| Crystal | Symmetry | System | Functional | Remark | Surface formation energy [J m-2] |
|---|---|---|---|---|---|
| NbWMo₂ | Immm | (1 0 0)-oriented surface, 6.3 Å film | HISS | doubtful: it includes the strain energy of another functional's geometry | 3.94 |
| NbNi₂Si₂ | I4/mmm | (1 0 0)-oriented surface, 5.4 Å film | r²SCAN | - | 2.48 |
| BaHOBr | Pnma | (0 1 0)-oriented surface, 8.6 Å film | PBEsol+D3 | doubtful: it includes the strain energy of another functional's geometry | 0.42 |
| Pd₆Cu₂Ge | P6̄2m | (101̄0)-oriented surface, 6.3 Å film | HSE03 | doubtful: it includes the strain energy of another functional's geometry | 1.31 |
| Co4Pd | R-3m | (11-20) surface, 5.1 Å film | GGA-PBEsol | - | 2.40 |
| ScHf₂N₃ | P3̄m1 | (101̄0)-oriented surface, 11.0 Å film | PET-OMat-S (machine-learned potential) | - | 2.70 |
| Sc₅Al₃ | I4/mmm | (1 0 0)-oriented surface, 10.9 Å film | DFT-LDA | doubtful: it includes the strain energy of another functional's geometry | 1.45 |
| Mg₃TiRh₄ | R3̄m | (101̄0)-oriented surface, 3.8 Å film | PET-OMAD-S (machine-learned potential) | - | 1.95 |